Simulation summary

Crystal & System & Theory & Remark & Reorganisation energy λ for q = -1, starting at the q = -2 equilibrium geometry [eV] & Huang–Rhys S of the final charge state -1 after a vertical transition at the geometry of charge state -2 & Effective mode energy in charge state -1, one-dimensional -1/-2 configuration coordinate [meV] & Reorganisation energy λ for q = -2, starting at the q = -1 equilibrium geometry [eV] & Huang–Rhys S of the final charge state -2 after a vertical transition at the geometry of charge state -1 & Effective mode energy in charge state -2, one-dimensional -1/-2 configuration coordinate [meV] \\
\hline
m-HfO2 & Pd(Hf) center, total spin moment of 1 μB in the -1 charge state and 0 μB in the -2 charge state, with a metastable structure in the -2 charge state & HISS & a lower electronic state was found; such values missed their lab check & 1.16 & 27 & 37 & 1.20 & 30 & 34 \\